{"compound": "CoFe3Y2", "space_group": "R-3m, rhombohedral", "method": "r2SCAN with spin–orbit coupling", "orbital moments (spins along c, Y) [μB]": -0.009, "orbital moments (spins along c, Fe) [μB]": 0.050, "orbital moments (spins along a, Fe) [μB]": 0.050}
{"compound": "RuAgO3", "space_group": "R-3, rhombohedral", "method": "r2SCAN with spin–orbit coupling", "orbital moments (spins along c, Ru) [μB]": -0.005, "orbital moments (spins along a, Ru) [μB]": -0.006}
{"compound": "SrMnIrP2", "space_group": "I-4m2", "method": "r2SCAN with spin–orbit coupling", "orbital moments (spins along c, Mn) [μB]": -0.011, "orbital moments (spins along [1 −1 0], Mn) [μB]": 0.051}
{"compound": "FeYF6", "space_group": "R-3, rhombohedral", "method": "r2SCAN with spin–orbit coupling", "orbital moments (spins along c, Fe) [μB]": 0.010, "orbital moments (spins along a, Fe) [μB]": 0.010}
{"compound": "CoFeLaAs2", "space_group": "I-4m2, tetragonal", "method": "r2SCAN with spin–orbit coupling", "orbital moments (spins along c, Fe) [μB]": 0.064}
{"compound": "Ca2MnRh2", "space_group": "C2/c", "method": "r2SCAN with spin–orbit coupling", "orbital moments (spins along [1 0 0.95], Mn) [μB]": 0.024, "orbital moments (spins along b, Mn) [μB]": 0.026}
{"compound": "CuMnSb2", "space_group": "P-3m1, trigonal", "method": "r2SCAN with spin–orbit coupling", "orbital moments (spins along c, Mn) [μB]": 0.036, "orbital moments (spins along c, Sb) [μB]": 0.008, "orbital moments (spins along a, Mn) [μB]": 0.037, "orbital moments (spins along a, Sb) [μB]": 0.005}
{"compound": "FeMn3Y2Ge4", "space_group": "P-4m2, tetragonal", "method": "r2SCAN with spin–orbit coupling", "orbital moments (spins along c, Fe) [μB]": 0.065, "orbital moments (spins along a, Y) [μB]": -0.006, "orbital moments (spins along a, Fe) [μB]": 0.062}